Simulation summary

When a F–Mn defect pair (F_{N}–Mn_{Ga}) in wurtzite gallium mononitride (charge +2, spin 2, about Cs symmetry, nucleus: Ga with 4 N at 1.93 to 1.98 Å, 3.13 Å from the atom with the most spin, mean of 2 alike) is calculated with PBEsol on HSE06 geometries (remark: the isotropic part lacks core polarization), the gallium-69 contact hyperfine constant is 10.3 MHz and the Ga-69 dipolar hyperfine constant A_dip (A∥ = A_iso + 2A_dip) is 0.72 MHz.